First-principles data

r²SCAN+U run on La5Mo4O16 (space group P1) finished: phonon cut-off frequency ν_max = 763 cm⁻¹, phonon band centre = 324 cm⁻¹, Debye temperature ΘD based on the mean phonon frequency ⟨ω⟩ = 621 K, largest phonon DOS gap = 16 cm⁻¹, vibrational zero-point energy = 60.2 meV/atom, specific heat capacity at constant volume cV (T = 298 K) = 0.372 J g⁻¹ K⁻¹